First-principles data

Crystal; Case; Theory; Remark; Result
bare Ru(0001); "reaction [C2H5S]* + Ru(EtCp)2 → EtCp* + [C2H5S]Ru(EtCp) (Ru(EtCp)2 = bis(ethylcyclopentadienyl)ruthenium) at a full inhibitor layer of diethyl sulfide (bound by Et2S → C2H5S* + C2H5*; 2.5 per nm²), 1.57 nm² cell, gas at 10 Pa"; transition-state theory on rev-vdW-DF2//r²SCAN+rVV10; "not checked against measurements; from a constrained structure, not a true saddle; with estimated vibrations"; "log10 of the site-normalised net rate (s⁻¹) at 150 °C, parallel reactions not considered -25.5; log10 of the site-normalised net rate (s⁻¹) at 250 °C, parallel reactions not considered -20.0; log10 of the site-normalised net rate (s⁻¹) at 350 °C, parallel reactions not considered -16.2"
water-induced Si–O bond rupture in the HSQ model compound SiH2(OH)–OSiH3 in aqueous media; 3 further explicit waters, in pure water, an alternative to the lowest path found, associative path; ωB97M-V/C-PCM//B3LYP-D4; "this method missed its lab check; the vibrations don't confirm a saddle"; Gibbs free energy barrier at 25 °C (largest rise from the reactants or any preceding minimum) 91.3 kJ mol⁻¹